| Compound | System | Method | Remark | C_Q (e²qQ/h) of ¹⁷O [MHz] |
|---|---|---|---|---|
| amorphous InGaZnO4 of low density (4.75 g/cm³) | O atom (bonded to 2 In and 2 Zn; 2.83 Å from the defect) at an O vacancy holding one H (charge -1; as H on metal; the missing O was bonded to 1 In and 3 Zn; nearest metals Zn at 1.7 Å, In at 2.0 Å, Zn at 2.3 Å, Zn at 3.1 Å and Zn at 3.2 Å) | LAK on r2SCAN geometries | such values missed their lab check; a learned potential made the glass; it may ionize in a larger cell; metals trap two of the electrons, and in HSE06 such forms are almost never as stable as charge +1 | 2.70 |